Simulation summary

The (010) face of orthorhombic Ti3Ru in Immm, no. 71 (t_film = 13.3 Å) was studied in HSE06, where its average DOS within approximately ±0.2 eV of the Fermi level equals 0.700 states/eV per atom. The (110) face of cubic TaPtCuZn in F-43m, no. 216 (t_film = 4.3 Å) was studied in r2SCAN, where its average DOS within approximately ±0.2 eV of the Fermi level equals 0.756 states/eV per atom.